Simulation summary

With HSE06 on r²SCAN geometries, we obtain for a Zn atom (bonded to 4 O; 3.07 Å from the defect) at an O vacancy holding two H (charge 0; as two H on metals; the missing O was bonded to 2 Ga and 1 Zn; nearest metals Ga at 1.7 Å, Ga at 1.9 Å, Zn at 2.0 Å, Zn at 3.8 Å and In at 3.9 Å) in amorphous InGaZnO4 (a-InGaZnO4) (remark: such values missed their lab check; a learned potential made the glass; the sign means little, as η is near 1) a ⁶⁷Zn quadrupole coupling constant (C_Q) of -25.8 MHz.